compound	symmetry	method	result
tin copper oxide Sn3CuO4	Amm2	DFT-HSE06	density of states N(E) averaged over approximately EF ± 0.2 eV 0.172 states/eV per atom
cesium sodium magnesium oxide CsNaMgO2	C2/c	rev-vdW-DF2+U	effective mass of electrons 0.33 m₀
RbFeSe2	C2/c	r²SCAN+rVV10	calculated energy gap 1.16 eV
rubidium lithium cadmium sulfide RbLiCdS2	I-4m2	DFT-PBEsol	effective mass of electrons 0.24 m₀